MnFr2I2Cl4 [I4/mmm] by DFT-r2SCAN (remark: doubtful: the cell and its end members may not have kept one structure) → mixing energy relative to Fr2MnCl6 and Fr2MnI6 in the Fm-3m structure 2.573 meV per atom